Calculated properties

Q: What does r2SCAN+rVV10 give for bixbyite-type In₂O₃(110) covered by Al(111) (remark: this method failed its lab check)?
A: The contact angle is 54 degrees.

Task: estimate the r2SCAN+rVV10 result for NiAl(110) on Al-ended Ta2AlC(0001) (211 MAX structure).
Answer: contact angle 41 degrees

Q: What does r2SCAN+rVV10 give for TaN-terminated Ta₂N(101̄1) covered by Pd(111) (remark: this method failed its lab check)?
A: The contact angle is 8 degrees.

Task: estimate the r2SCAN+rVV10 result for MoB₂(101̄4) covered by Ir(111).
Answer: contact angle 60 degrees

Task: estimate the r2SCAN+rVV10 result for B-terminated Mo₂B(001) covered by Ag(001).
Answer: contact angle 36 degrees

Task: estimate the r2SCAN+rVV10 result for NiAl(110) on VSi2(11−21) (C40 structure).
Answer: contact angle 55 degrees

Task: estimate the r2SCAN+rVV10 result for RhSi(110) covered by Au(001).
Answer: contact angle 17 degrees

Q: What does r2SCAN+rVV10 give for ReB₂(112̄0) covered by Ir(111)?
A: The contact angle is 39 degrees.

Q: What does r2SCAN+rVV10 give for Bi(0001) on YB6(111) (calcium hexaboride structure)?
A: The contact angle is 29 degrees.

Q: What does r2SCAN+rVV10 give for Sb(0001) on ZrO2(001) (tetragonal zirconia structure) (remark: this method failed a lab check: a work of adhesion's change between two substrates)?
A: The contact angle is 45 degrees.

Q: What does r2SCAN+rVV10 give for Sb(0001) on ZrO2-ended BaZrO3(001) (cubic perovskite structure) (remark: this method failed a lab check: a work of adhesion's change between two substrates)?
A: The contact angle is 50 degrees.

Task: estimate the r2SCAN+rVV10 result for NiSi₂(110) covered by Pt₃Sn(111) (remark: this method failed its lab check).
Answer: contact angle 0 degrees

Task: estimate the r2SCAN+rVV10 result for BaO-terminated BaSnO₃(001) covered by Bi(0001) (remark: this method failed a lab check: a work of adhesion's change between two substrates).
Answer: contact angle 84 degrees

Task: estimate the r2SCAN+rVV10 result for Hf-terminated SrHfO₃(010) covered by TiN(001) (remark: this method failed a lab check: a work of adhesion's change between two substrates).
Answer: contact angle 53 degrees

Q: What does r2SCAN+rVV10 give for diamond-type C(001) covered by Pt(111) (remark: this method failed its lab check)?
A: The contact angle is 29 degrees.

Q: What does r2SCAN+rVV10 give for NiGe(111) covered by Al(111) (remark: this method failed its lab check)?
A: The contact angle is 40 degrees.